1. NiSi (nickel monosilicide) (#62), defect pair of platinum and off-center oxygen, each replacing one nickel atom,, MnP-type, 96-site supercell, r = 3.40 Å (lattice-site spacing 4.18 Å), sharing 1 host neighbour(s), O beside 3 Si atoms: r²SCAN minimum O-Si distance 1.73 Å, off-center displacement of O 1.15 Å
2. amorphous In-Zn-O with In:Zn = 1:2, Zn atom (bonded to 4 O; to 5 O without the defect; 3.26 Å from the defect) at interstitial H (charge +1; as a hydroxyl; nearest metals Zn at 2.3 Å, Zn at 2.5 Å, Zn at 2.5 Å, In at 2.6 Å and Zn at 2.7 Å): HSE06 on r²SCAN geometries (remark: such values missed their lab check; a learned potential made the glass) QCC C_Q for Zn-67 22.5 MHz
3. S-doped 4H-SiC (P6₃mc, 1.3×10²¹ cm⁻³, 2.78% of Si sites substituted), periodic array of neutral dopants, site beside 4 C (hexagonal), at the undoped r2SCAN lattice, second-lowest competing form, site symmetry 3m: r²SCAN (remark: not checked against measurements) energy relative to the preferred form with site symmetry m 0.05 eV, average S nearest-neighbor distance 2.009 Å, min. NN distance of S 1.814 Å, length of the longest bond between sulfur and its nearest neighbours 2.594 Å, deviation of the sulfur position from the ideal site 0.60 Å
4. oxygen interstitial in low-density a-InGaZnO<sub>4</sub> with a density of 4.75 g cm⁻³, where the defect of charge 0 is a peroxide species, first O coordinated to Zn at 1.92 Å and In at 2.20 Å, second to In at 2.14 and 2.31 Å: HSE06 (relaxed in HSE06) (remark: a learned potential made the glass; not checked against measurements, and a related check on crystals missed; the RPA puts such levels lower in energy; one site in one model; includes a lasting rearrangement of the glass) (2-/0) level's depth below the conduction band minimum 0.85 eV
5. m-hafnium oxide, Y-W pair (YHf–WHf), charge 0, spin 1/2, about C1 symmetry, nucleus: Hf with 7 O at 2.04 to 2.23 Å, 3.4 Å from the atom with the most spin: DD-PBE0 on HSE06 geometries atomic spin population (Voronoi partitioning) 0.006 electrons
6. amorphous Ga-Zn-O with Ga:Zn = 2:1, Ga atom (bonded to 5 O; to 4 O without the defect; 3.75 Å from the defect) at an O vacancy (charge +2; the missing O was bonded to 2 Ga and 1 Zn; nearest metals Ga at 1.8 Å, Zn at 2.3 Å, Ga at 2.4 Å, Ga at 3.1 Å and Ga at 3.1 Å): r²SCAN (remark: not checked against measurements; a learned potential made the glass; without the cell's charged background, about 0.2 eV higher per unit of positive charge; with the core hole its sign may differ) initial-state contribution to the Ga 1s binding energy shift from the average over Ga atoms in the defect-free film -0.09 eV, ΔE<sub>B</sub>(Ga 1s, initial state) with respect to the same site in the defect-free cell 0.05 eV
7. ordered Ga<sub>0.875</sub>Al<sub>0.125</sub>As (#216), P on the Ga site (PGa), ordered-alloy cell, site 4a, As coordination number 4, mean interatomic distance to these As atoms 2.46 Å: r²SCAN with HSE06 band edges highest stable charge state 2 e, lowest stable net charge 0.00 e
8. amorphous HfO2 on amorphous InGa3Zn2O8, added F atom (bonded to 1 Hf at 1.95 Å; 1.0 Å into the amorphous InGa3Zn2O8 from the interface) at an O vacancy with added 2 F (charge 0; 1.4 Å into the amorphous InGa3Zn2O8 from the interface) in a stack: PBEsol ΔSCF on HSE06 geometries (remark: atoms' shifts narrowly missed their lab check; one small model of the interface; includes a wider rearrangement of the stack) XPS binding energy of F 1s from the valence-band edge of amorphous InGa<sub>3</sub>Zn<sub>2</sub>O<sub>8</sub>, with single-line calibration to experiment 682.21 eV
9. gas-phase oxidative addition Ir(C2H4)Cp + N2H4 → Ir(C2H4)(NH2)2Cp: PW6B95-D3(BJ) on a saddle from the learned potential OrbMol-v2 (remark: not checked against measurements; DFT didn't confirm this saddle) saddle-point electronic energy on the singlet PES relative to the reactant asymptote 48.5 kJ mol⁻¹
10. wurtzite AlN (P63mc), B on Al's site next to O on N's site, charge 0, spin 1/2, about Cs symmetry, nucleus: Al with 4 N at 1.88 to 1.94 Å, 3.25 Å from the atom with the most spin: DD-PBE0 on HSE06 geometries (remark: the isotropic part lacks core polarization) a<sub>iso</sub>(²⁷Al) 74.9 MHz, ²⁷Al dipolar hyperfine coupling b (A<sub>∥</sub> = a<sub>iso</sub> + 2b) 3.30 MHz
11. ordered Mg<sub>0.75</sub>Cd<sub>0.25</sub>Te (#215), Rh on the Mg site (RhMg), ordered alloy: HSE06 highest stable charge state 1 e, lowest stable net charge -1 e
12. SiF<sub>3</sub>-Si(GeH<sub>3</sub>)<sub>3</sub> as a SiGe cluster model, Si-Si bond oxidized by HO<sub>2</sub>⁻(aq), 3 additional explicit water molecules, 1 M etchant, stepwise oxidation: PBE0-D3(BJ)/SMD//B3LYP-D4 (remark: this method missed its lab check; the change with temperature is unreliable; another path, with a much lower barrier, may be taken instead) log10 of the per-bond transition state theory rate in s⁻¹ at 80 °C in 1 M etchant 6.7
13. decomposition of surface-bound HCOOH to surface-bound HCOO and H on Ru(0001) with 5.9 coadsorbed CO per nm², surface cell area 1.02 nm²: harmonic transition-state theory on optB88-vdW//rev-vdW-DF2 (remark: the same calculation in rev-vdW-DF2 missed its lab check on clean surfaces' barriers) log10 of the rate constant of the forward reaction in s⁻¹ at 200 °C 11.5, log10 of the rate constant of the forward reaction in s⁻¹ at 300 °C 11.8, log10 of the rate constant of the forward reaction in s⁻¹ at 400 °C 12.1, log10 of the backward rate constant in site⁻¹ s⁻¹ at 300 °C and unit coverages 2.9
14. In-Ga-Zn oxide (amorphous, 10:1:1 metal atomic ratio), O atom (neighbours Ga at 1.92 Å (which has 3 O), In at 2.10 Å (6 O), In at 2.12 Å (6 O); 3.14 Å from the defect) at an O vacancy with one H 3.3 Å away (charge -1; as H on metal; the missing O was bonded to 2 Ga and 1 Zn; the metals nearest to the vacant site are Ga at 1.6 Å, In at 2.0 Å, Ga at 2.2 Å, Zn at 3.3 Å and In at 3.7 Å): r²SCAN (remark: not checked against measurements; a learned potential made the glass; it may ionize in a larger cell; metals trap two of the electrons, and in HSE06 such forms are almost never as stable as charge +1; includes a lasting rearrangement of the glass; without the cell's charged background, about 0.2 eV higher per unit of positive charge; with the core hole its sign may differ) initial-state contribution to the O 1s binding energy shift from the average over O atoms in the defect-free film -0.22 eV, ΔE<sub>B</sub>(O 1s, initial state) with respect to the same site in the defect-free cell -0.60 eV
15. GaN (gallium nitride) (#186), Ga-site Ca at a c-type TSD, b = [0001], line direction [0001], lowest-energy core found, one defect every 10.4 Å along the line: dielectric-dependent r²SCAN hybrid on r²SCAN geometries (remark: the same calculation in r2SCAN missed its lab check in Si) E<sub>b</sub> to the dislocation (E<sub>b</sub> > 0 attractive), E<sub>F</sub> at midgap, q<sub>core</sub> = 0, q<sub>bulk</sub> = -1 1.99 eV
16. adsorbed Ni(CO)<sub>4</sub> on the Ni-terminated δ-phase Ni<sub>2</sub>Si(100) slab (lattice parameters b < a < c) with a preadsorbed H coverage of 7.6 nm⁻², surface cell area 1.05 nm²: RPBE//rev-vdW-DF2 (remark: the same calculation in rev-vdW-DF2 missed its lab check on clean surfaces; the layer rearranges into a higher form than its reference, and a lower one may exist; an adsorbed state may be short-lived; it may split as it lands) chemisorption or physisorption energy (negative if bound) -0.70 eV, ΔE<sub>ads</sub> relative to the clean surface (positive = weaker adsorption) 0.29 eV